| Crystal | Space group | Theory | Enthalpy of mixing ΔH_mix from the Amm2 end members Ag5PS4I2 and Ag5PS4Cl2 [meV per atom] |
|---|---|---|---|
| Ag10P2S8I3Cl | Cm | DFT-r2SCAN | -2.862 |